{"compound": "GaAl3PSb3", "space_group": "Cm, monoclinic", "method": "PET-MAD-S 1.6 (machine-learned potential)", "V/N [A^3/atom]": 26.9}
{"compound": "TiSiS2", "space_group": "Pmm2, orthorhombic", "system": "uniaxial [100] strain of +1.5%", "method": "TPSS", "DOS at the Fermi level [states/eV per atom]": 0.186, "average Fermi velocity [10⁵ m/s]": 4.343}
{"compound": "BaSrZr2O6", "space_group": "P4/mmm, tetragonal", "method": "PBEsol", "heat of formation [eV per atom]": -3.37}
{"compound": "BaAl2SnO6", "space_group": "R32, rhombohedral", "method": "RPBE", "hole conductivity effective mass (directional harmonic mean) [m_e]": 1.145}
{"compound": "rock salt LaS", "space_group": "Fm-3m, cubic", "method": "LDA", "remark": "without LO-TO splitting", "maximum zone-center phonon frequency (no LO-TO splitting) [cm⁻¹]": 273}
{"compound": "Hf5C2Ge2Sn", "space_group": "R3m, rhombohedral", "method": "PBEsol", "V/N [A^3/atom]": 19.9}
{"compound": "rutile SnO2", "space_group": "P42/mnm", "system": "-2.4% biaxial strain in the (110) plane", "method": "PBE", "remark": "without LO-TO splitting", "maximum zone-center phonon frequency (no LO-TO splitting) [cm⁻¹]": 763, "experiment": "unstrained SnO2 (rutile, P42/mnm): highest zone-centre phonon = 776 cm⁻¹ (B2g Raman)"}
{"compound": "CoFeNi2", "space_group": "Pmmm, orthorhombic", "method": "PBEsol", "remark": "not the ground state", "V/N [A^3/atom]": 10.4}
{"compound": "GeSi2N4", "space_group": "P21/m, monoclinic", "method": "PBEsol", "remark": "doubtful", "conduction-band effective mass [m_e]": 0.43}
{"compound": "cubic SrSnO3", "space_group": "Pm-3m, cubic", "method": "PET-OMat-S (machine-learned potential)", "bulk elastic modulus [GPa]": 142}
{"compound": "ZrTi3O8", "space_group": "P2/m, monoclinic", "system": "biaxially strained by +1.5% in the (100) plane", "method": "GFN1-xTB (tight binding)", "V/N [A^3/atom]": 10.0}
{"compound": "GaGe", "space_group": "I-4m2, tetragonal", "system": "at the lattice parameters of SnGe", "method": "PBEsol+SOC", "density of states within about 0.2 eV of the Fermi energy [states/eV per atom]": 0.589}